With DFT-HSE06, we obtain for In vacancy with added H near the amorphous HfO2/amorphous In2O3 interface (distance from interface 1 into the amorphous In2O3: 0.8 Å) (remark: one site in one model; includes a wider rearrangement of the stack; not checked against measurements) a binding energy of H relative to interstitial H at 4.9 Å into the amorphous In2O3, positive for bound, EF at the a-In2O3 VBM of -0.38 eV and a binding energy (positive if bound) relative to interstitial H 4.9 Å into the amorphous In2O3, Fermi level at mid-gap of amorphous In2O3 of -0.19 eV.